DFT results

ωB97X-D3(BJ) gives the transition state of the gas-phase ligand exchange Ni(acac)2 + Al(CH3)3 → Ni(acac)(CH3) + Al(acac)(CH3)2 (triplet path, step 2 of 2; acac: acetylacetonate) a d(Ni–O) for the bond broken by the reaction of 2.00 angstrom, a Ni-O Mayer bond order (bond broken by the reaction) of 0.72, a d(Al–C) for the bond broken by the reaction of 2.46 angstrom, an Al-C Mayer bond order (bond broken by the reaction) of 0.41, a Ni–C distance (bond formed in the reaction) of 2.08 angstrom and a MBO of the Ni–C bond that forms in the reaction of 0.71.